When Cl_{O} (5-fold site) in NaLiCO3 (sodium lithium carbonate) (No. 189) (site fraction 1/18) is calculated with GGA-PBEsol, the net spin magnetic moment per cell is 1 μB and the largest local magnetic moment (spin contribution) is 0.182 μB. We ran GGA-PBEsol on Au_{Zn} (site 1 of 3) in 6H-zinc(II) sulfide (No. 186) (site fraction 1/24) (remark: doubtful: the moment doesn't fit the electron count, so bands are partly filled on this k-mesh) and found that its net spin magnetic moment per cell is 0.556 μB and its largest local magnetic moment (spin contribution) is 0.133 μB. When In_{Ge} in Zn2GeSiN4 (No. 82) (site fraction 1/4) is calculated with mBJ, the net spin magnetic moment per cell is 1 μB and the largest local magnetic moment (spin contribution) is 0.158 μB. When Pb_{In} (site 2 of 2) in KScIn2Br6 (No. 146) (site fraction 1/6) is calculated with r²SCAN, the net spin magnetic moment per cell is 1 μB and the largest local magnetic moment (spin contribution) is 0.603 μB.